Computed values

With r²SCAN+rVV10, we obtain for cation-deficient wurtzite ZnO with 4.17% of cation sites vacant to compensate Ti on 4.17% of cation sites (fully relaxed, one Zn44Ti2O48 SQS, lowest unconstrained polarization switching pathway found for 48 f.u.) (remark: not checked against measurements) a switching barrier of 45.4 meV per formula unit.